Computed values

r2SCAN gives H interstitial near the amorphous HfO2/amorphous In2O3 interface (depth of 2.1 Å in amorphous HfO2 from interface 1, 1 O neighbor(s) in charge state +1, 2 Hf and 1 In neighbor(s) in charge state -1) (remark: one site in one model; shallow levels aren't counted) a charge state stable throughout the band gap of amorphous In2O3 of 1 e.